Simulation summary

GeGa2Te4 in I-4m2, tetragonal, same cell size and shape as GeSb2Te4 by DFT-PBEsol → density of states within about 0.2 eV of the Fermi level 0.653 states/eV per atom
Y2ScInN4 in C2/m, +1% biaxial strain in the (100) plane by DFT-PBE → calculated band gap 0.92 eV